DFT results

At the r²SCAN level, an O atom (bonded to 2 Ga and 1 Zn; 3.32 Å from the defect) at an O vacancy (charge +2; the missing O was bonded to 2 Ga and 2 Zn; nearest metals Zn at 2.1 Å, Ga at 2.5 Å, Zn at 2.5 Å, Ga at 3.3 Å and Ga at 3.3 Å) in a-In–Ga–Zn–O with cation ratio In:Ga:Zn = 1:3:6 (remark: such values missed their lab check; a learned potential made the glass; includes a lasting rearrangement of the glass) shows a quadrupole coupling C_Q of ¹⁷O of 4.63 MHz and a field-gradient asymmetry η of 0.67.